According to r²SCAN, Ti on Ge's site at the perfect screw dislocation in Ge (Fd-3m) (Burgers vector 1/2⟨110⟩, line along ⟨110⟩, core structure: glide set, reconstructed with a double period, one defect per 16.1 Å of line) has a shortest interatomic distance to Ti at the core in charge state -1 of 2.49 angstrom, a Löwdin charge on Ti at the dislocation core in charge state -1 of 0.81 e, a Hirshfeld magnetic moment of Ti at the dislocation core in charge state -1 of 0.86 μB, a separation between the most favourable binding site and the centre of the dislocation core in charge state -1 of 0.7 angstrom and a percentage excess in Voronoi volume, in the pristine core, at its preferred site in charge state -1 of 5.3 %.

At the r²SCAN level, an Ti atom inserted into amorphous SiO2 (in the +1 charge state, mean over the most stable site of each cell) (remark: this method missed its lab check; a learned potential made the glass) shows a distance between Ti and the closest atom of 1.80 angstrom.

According to r²SCAN, Ti on Al's site at the perfect basal screw dislocation in aluminium nitride (P63mc, #186) (Burgers vector 1/3⟨11-20⟩, line along ⟨11-20⟩, core structure: shuffle set, in the middle of a six-membered ring, one defect per 12.4 Å of line) has a nearest-neighbor distance of Ti in bulk, q = +1 of 1.92 angstrom and a Löwdin atomic charge on Ti in the bulk (q = +1) of 1.33 e.